Calculated properties

Task: estimate the ωB97M-V//ωB97X-D3(BJ) result for the gas-phase fragmentation [CoCl3]⁺ (rearranged structure) → [CoCl2]⁺ + Cl (remark: not checked against measurements).
Answer: dissociation energy at 0 K 1.88 eV